Simulation summary

formula & symmetry & system & method & surface energy [J m-2] \\
\hline
TmAgPb & P-62m & (10-11) surface & r2SCAN meta-GGA & 1.00 \\
CaLaIn (10$\bar{1}$0) surface & P6$_{3}$/mmc & - & r2SCAN meta-GGA & 0.97 \\
LiMnVO$_{4}$ (011) surface & Cmcm & - & r2SCAN+U & 0.71 \\
CeMoN$_{2}$ (103) surface & Pnma & - & r2SCAN meta-GGA & 1.64 \\
Al$_{5}$Sb$_{3}$Te$_{3}$ (110) surface & Pmm2 & - & r2SCAN meta-GGA & 0.58 \\
CaPb7Zr4Ti4O24 & Fmm2 & (113) surface & r2SCAN meta-GGA & 1.02 \\
Ni3CuN & Pm-3m & (111) surface & r2SCAN meta-GGA & 1.94 \\
Pt$_{3}$Si$_{4}$ (20$\bar{1}$) surface & C2/m & - & r2SCAN meta-GGA & 1.09 \\
AgBi$_{3}$ (021) surface & Imm2 & - & r2SCAN+rVV10 & 0.48 \\
Er$_{3}$Ni$_{7}$Be$_{2}$ (0001) surface & R$\bar{3}$m & spin-restricted & r2SCAN meta-GGA & 1.86 \\
La$_{5}$Ru$_{3}$Ga$_{2}$ (100) surface & I2$_{1}$3 & - & r2SCAN meta-GGA & 1.07 \\
hexagonal close-packed Tc (0001) surface & - & - & r2SCAN meta-GGA & 2.34 \\
ordered In$_{0.75}$Ga$_{0.25}$Bi (221) surface & P$\bar{4}$3m & - & r2SCAN+rVV10 & 0.45 \\
Hf$_{3}$Ge (310) surface & P4$_{2}$/n & - & r2SCAN+rVV10 & 2.27 \\
NiRhGe$_{2}$ (010) surface & Pmc2$_{1}$ & spin-restricted & r2SCAN meta-GGA & 1.64 \\
orthorhombic MgSnN$_{2}$ (100) surface & - & - & r2SCAN+rVV10 & 1.95 \\